compound	symmetry	case	functional	remark	mean atomic volume [Å3/atom]
Fe₇Pd₉	I4/mmm, tetragonal	ε_biax = +1% in the (110) plane	DFT (r2SCAN)	not the ground state	14